First-principles data

## HfO2 (Pca21, orthorhombic), H_i defect, charge 0, spin 1/2, about C1 symmetry, nucleus: O with 1 H at 1.05 Å and 3 Hf at 2.12 to 2.32 Å, 1.05 Å from the atom with the most spin
HSE06 hybrid DFT results
remark: this charge is never the stable one; the electron may be partly the host's own
¹⁷O A_iso: -114 MHz
b(¹⁷O) in A∥ = a + 2b: -17.2 MHz
oxygen-17 quadrupole coupling constant (QCC): -5.30 MHz
asymmetry parameter η: 0.26
net spin within the atom's Voronoi cell: 0.107 electrons
atomic s spin population ρ_s (PAW sphere): 0.012 electrons

## bare amorphous InGaZnO4, C atom (bonded to 3 C and Ru; one of 2 alike) of intact adsorbed Ru(EtCp)2, coverage 0.86 per nm²
HSE06 ΔSCF on r2SCAN+rVV10 geometries results
remark: not checked against measurements; one small patch, and a learned potential made the glass; a bond of the surface opens
core-level C 1s binding-energy shift (relative to C bonded to 3 C and Ru in gaseous Ru(EtCp)2): 1.44 eV

## gaseous 2-C4F6, name: hexafluoro-2-butyne
ωB97M-V//ωB97X-D3(BJ) results
vertical IP: 12.49 eV
adiabatic ionisation potential (AIP): 12.03 eV
electron affinity (adiabatic): 0.91 eV

## hexagonal close-packed Ru, diffusion of the Mg_Ru-V_Ru complex, path: the lowest for long-range travel
RPBE results
diffusion barrier: 2.16 eV

## BN (F-43m, cubic), substitutional vanadium impurity at the B site, ground-state configuration in each charge state
r2SCAN meta-GGA results
remark: not checked against measurements
triply degenerate eigenvalue of the elastic dipole tensor (q = 0, > 0 for dilatation of the crystal): 26.9 eV

## bare Si(100), with buckled dimers (p(2×2)), one impact of a neutral 5 eV Cl atom, incident along the normal, on a line that passes 1.79 Å from Si at the top and 0.84 Å from Si 1.4 Å below the top, slab at 0 K, depths below the host's highest atom, negative above it
r2SCAN molecular dynamics results
remark: one trajectory, not a mean
distance between the projectile and the closest atom at time 59.3 fs: 2.22 Å
distance between the projectile and the closest atom at time 80.6 fs: 2.30 Å
distance between the projectile and the closest atom at time 109.8 fs: 2.48 Å
distance between the projectile and the closest atom at time 151.8 fs: 2.42 Å
distance between the projectile and the closest atom at time 193.8 fs: 2.48 Å
distance between the projectile and the closest atom at time 235.8 fs: 2.33 Å

## pristine W(110), reaction Hf(NEtMe)4 → Hf(NEtMe)3* + NEtMe* (Hf(NEtMe)4 = tetrakis(ethylmethylamido)hafnium) at a full inhibitor layer of 3-hexyne (bound by hexyne → C6H9* + ½ H2; 3.4 per nm²), 1.48 nm² periodic slab, gas held at 10 Pa
transition-state theory on optB88-vdW//r2SCAN+rVV10 results
remark: not checked against measurements; from a constrained structure, not a true saddle; the final products' energy is unknown; with estimated vibrations
log10 of the net turnover frequency in s⁻¹ at 150 °C, neglecting competing reactions: -63.8
log10 of the net turnover frequency in s⁻¹ at 250 °C, neglecting competing reactions: -53.0
log10 of the net turnover frequency in s⁻¹ at 350 °C, neglecting competing reactions: -45.6

## amorphous In-Ga-Zn oxide (In:Ga:Zn = 5:1:6), Zn atom (bonded to 4 O; to 5 O without the defect; 2.38 Å from the defect) at an O vacancy holding one H (charge +1; as H on metal; the missing O was bonded to 2 In and 2 Zn; nearest metals Zn at 2.0 Å, In at 2.3 Å, Zn at 2.4 Å, In at 2.5 Å and Zn at 2.9 Å)
LAK on r2SCAN geometries results
remark: such values missed their lab check; a learned potential made the glass
⁶⁷Zn quadrupolar coupling constant C_Q: 48.3 MHz

## layered hexagonal (held flat) Al0.83Sc0.17N with Y on 4.17% of the cation sites, stress-free, one quasi-random Al38Sc8Y2N48 cell
r2SCAN+rVV10 results
ECN of Al: 4.5
mean bond length around Al: 1.968 Å
ECN of Y: 4.9
mean bond length around Y: 2.186 Å
ECN of Sc: 4.9
mean bond length around Sc: 2.095 Å

## gas-phase reaction NbF4(NHMe) → NbF4 + NHMe
ωB97M-V//PBE0-D3(BJ) results
remark: not checked against measurements
bond dissociation energy at 298 K (as an enthalpy): 316.8 kJ mol⁻¹
reaction free energy at 298 K and 1 bar: 263 kJ mol⁻¹
reaction free energy at 500 K and 1 bar: 226 kJ mol⁻¹
reaction free energy at 700 K and 1 bar: 190 kJ mol⁻¹

## densified SiO2 glass, one CO2 molecule
r2SCAN+rVV10 results
remark: not checked against measurements; the glass is a bond-switching model; in some cells a lower path may be missing
gas permeation barrier, taken as the maximum insertion energy along the easiest path through the glass with respect to the free gas (median of 5 supercells): 2.02 eV
activation energy for permeation with ZPE correction (peak of the most favourable route through the glass, measured from the free gas, median across 5 cells): 2.07 eV
median E_a for diffusion (highest transition state on the easiest route through the glass vs. the most stable site, n = 5 cells): 2.13 eV
activation energy for diffusion with ZPE correction (peak of the most favourable route through the glass, measured from the lowest-energy site, median across 5 cells): 2.15 eV

## CaPtCd (Pnma, orthorhombic), r2SCAN-relaxed structure, b < a < c
r2SCAN+SOC results
specific Sharvin conductance, (001) plane: 0.384 ×10¹⁵ S/m²
specific Sharvin conductance, (100) plane: 0.363 ×10¹⁵ S/m²
specific Sharvin conductance, (010) plane: 0.370 ×10¹⁵ S/m²
specific Sharvin conductance, (110) plane: 0.400 ×10¹⁵ S/m²
specific Sharvin conductance, (101) plane: 0.368 ×10¹⁵ S/m²
specific Sharvin conductance, (011) plane: 0.393 ×10¹⁵ S/m²

## InAs:O (F-43m, N_O = 6.6×10²⁰ cm⁻³, 3.7% of As sites), neutral dopant repeated periodically, cell clamped at the dopant-free r2SCAN+rVV10 lattice, SO coupling ignored
TASK on r2SCAN geometries results
remark: not checked against measurements; its carriers are neither clearly free nor bound; the conduction band edge is ill-defined
dopant-induced shift of the lowest CBM sublevel: -0.882 eV
spectral weight carried by the lowest level arising from the conduction-band-edge splitting: 51 %
shift with doping of the next-to-lowest level of the split conduction band minimum (CBM): 0.558 eV
spectral weight of the second-lowest CBM-derived level: 45 %

## cyclo[C(CH2CH3)(SiH2)CHCHCHCH]* → EtCp* + SiH2* on Si-terminated NiSi2(111)
r2SCAN+rVV10//rev-vdW-DF2 results
remark: not checked against measurements
reaction energy with each species adsorbed separately: -0.02 eV

## amorphous oxide of In and Ga in the atomic ratio 3:1, O atom (bonded to 4 In at 2.12 to 2.27 Å), sample 3, generated by quenching, no defect introduced
r2SCAN with semicore states results
remark: such values missed their lab check; a learned potential made the glass
¹⁷O quadrupole coupling C_Q (eQV_zz/h): -1.69 MHz

## gas-phase reaction Al(CH3CH2CH2CH2)(CH3)2 → Al(C2H5)(CH3)2 + C2H4
optB88-vdW//PBE0-D3(BJ) results
remark: the same calculation in ωB97M-V missed its lab check on main-group barriers
ΔH‡ at 298 K for one step: 139.4 kJ mol⁻¹

## aqueous reaction Si(NH2)2NH(SiH2NH) (ring cluster model of silicon nitride) + OH⁻ with Si–N cleavage at Si(NH2)2-NH, 3 added explicit waters, c(etchant) = 1 mol/L, along the associative path
r2SCAN-D4/SMD//B3LYP-D4 results
remark: this method missed its lab check; ωB97M-V's Si-N barriers are far below those from measured etch rates
Gibbs energy of activation at 25 °C taken as the largest increase from the reactants or any preceding minimum: 51.4 kJ mol⁻¹
log10 of the pseudo-first-order Eyring rate constant per bond in s⁻¹ at 25 °C and 1 mol/L etchant: 3.8

## 4H-SiC, Fe_Si defect, 4H polytype, hexagonal silicon site, q = -1, 5 unpaired spins
DFT (PBEsol) results
nearest-neighbor Fe–C distance (4 C atoms): 1.98 Å
force constant k of the Fe–C stretch (4 nearest C atoms): 8.5 eV/Å²

## GaAl7N8 (Cm), interstitial Zn, an ordered alloy
HSE06 hybrid DFT results
remark: a lower state may be missing; this method missed its lab check
highest stable charge state: 2 e

## one Li atom on a substrate-free 1H-WS2 single layer with an isolated S vacancy in the upper atomic plane of S
r2SCAN+rVV10 results
remark: not checked against measurements; the path crosses beside the opening
top-to-bottom penetration barrier (E_b) from the as-landed adsorbed state: 5.38 eV
bottom-to-top penetration barrier (E_b) from the as-landed adsorbed state: 5.19 eV

## cubic Y2O3 (Ia-3, cubic), Ge_Y–N_O pair, charge +4, C1 symmetry, atom: the defect's N, with 2 O, 1 Ge and 2 Y as neighbours
r2SCAN meta-GGA results
largest eigenvalue of the on-site force-constant matrix (all other atoms held fixed): 31.4 eV/Å²
on-site IFC (intermediate axis, other atoms fixed): 17.8 eV/Å²
minimum principal value of the onsite force-constant tensor Φ_ii (all other atoms clamped): 13.7 eV/Å²

## an isolated pair of neutral B and Te atoms, lowest electronic state found, relative to the separate atoms
scalar-relativistic PBE0 results
remark: not checked against measurements
pair interaction energy at an interatomic distance of 0.15 Å: 8595.6 eV
pair interaction energy at an interatomic distance of 0.2 Å: 5048.3 eV
pair interaction energy at an interatomic distance of 0.25 Å: 3163.9 eV
pair interaction energy at an interatomic distance of 0.3 Å: 2083.4 eV
pair interaction energy at an interatomic distance of 0.35 Å: 1441.7 eV
pair interaction energy at an interatomic distance of 0.4 Å: 1041.0 eV

## monoclinic ZrO2, Fe_Zr defect, charge +2, spin 3, about C1 symmetry, nucleus: O with 1 Fe at 1.85 Å and 2 Zr at 2.11 Å, 1.85 Å from the atom with the most spin
r2SCAN on HSE06 geometries results
remark: in a test radical the isotropic part was over 25% off the all-electron value
¹⁷O A_iso: -3.09 MHz
b(¹⁷O) in A∥ = a + 2b: 2.31 MHz

## zinc blende InP, Ga_In–V_In pair, at the global minimum of its migration energy profile
DFT (PBEsol) results
remark: the same calculation in r2SCAN missed its lab check
V_rel (q = -3, E_F = VBM): -37.4 Å³
relaxation volume in charge state -3 with the Fermi level at the conduction band minimum: -75.9 Å³

## the reaction Ti(CH3)(Cp)* → Ti(Cp)* + CH3* on Si-terminated C54-TiSi2(111)
rev-vdW-DF2 results
Ti-C bond length in the transition state (breaking bond): 2.35 Å
imaginary frequency of the transition state (magnitude, rigid slab): 120 cm^-1
net atomic Bader charges summed over the adsorbate in the transition state: 0.38 e
ZPE correction to the forward barrier: -0.02 eV

## antipolar orthorhombic Pbca Hf0.5Zr0.5O2 with an aluminum cation fraction of 6.25% and a compensating oxygen-vacancy concentration of 1.56% of O sites, coherent with the (111) plane of the polar phase at +2% biaxial strain, in its own most stable orientation, one SQS supercell (Hf15Zr15Al2O63)
r2SCAN+rVV10 results
V/N_cation: 33.69 Å³
average in-plane normal stress, (σ_1 + σ_2)/2, tension positive: 6.8 GPa

## CH3N(CH2)CHCN(CH3)CH3 adsorbed on Co(0001)
RPBE//rev-vdW-DF2 results
remark: the same calculation in rev-vdW-DF2 missed its lab check
ΔE_form with CH4, NH3 and H2 gases as the energy reference: 9.10 eV

## hexafluoroacetylacetone (enol) adsorbed on Ge(100)-(2×1), with one Cl on each dimer atom, associative (non-dissociative) adsorption at 0.78 nm⁻²
HSE06-D3//r2SCAN+rVV10 results
remark: not checked against measurements
E_slab+ads − E_slab − E_ads,free: -0.35 eV

## gas-phase reaction MoH2Cp2 + B(OH)(OSiH3)2 → MoH(OB(OSiH3)2)Cp2 + H2, second reactant: a molecular model of boron's hydroxyl; surface modeled: silica
r2SCAN-D4//ωB97X-D3(BJ) results
remark: not checked against measurements
activation enthalpy at 298 K relative to the separated reactants on the singlet surface: 158.8 kJ mol⁻¹

## CH3C(C)OH* dissociation to CH3C(C)O* + H* at the (111) surface of iridium
r2SCAN+rVV10//rev-vdW-DF2 results
remark: not checked against measurements
reaction energy with each species adsorbed separately: 0.20 eV

## amorphous indium gallium zinc oxide with an atomic ratio of In:Ga:Zn = 2:2:1, Ga atom (neighbours O at 1.90, 1.91, 1.95 and 1.97 Å; H at 1.67 Å; nearest metal Zn at 2.88 Å; 1.67 Å from the defect) at interstitial H (charge -1; as H on metal; nearest metals Ga at 1.7 Å, Zn at 1.7 Å, In at 3.0 Å, Ga at 3.0 Å and In at 3.2 Å)
r2SCAN ΔSCF results
remark: not checked against measurements; a learned potential made the glass; usually not the lowest form at this charge; includes a lasting rearrangement of the glass; without the cell's charged background, about 0.2 eV higher per unit of positive charge
Ga 2p XPS binding energy shift vs. the mean over Ga atoms in the defect-free film: -0.17 eV

## rearranged form of fluorinated rutile TiO2(110), with terminal F and bridging F, after replacing 3.5 O per nm² by 2 F each, in-plane supercell area: 1.15 nm2
rev-vdW-DF2//r2SCAN+rVV10 results
remark: a rebuilt layer, which a real surface needn't reach; sensitive to the slab's thickness
change in vacuum level on surface modification, aligned to the potential in the slab interior: 0.33 eV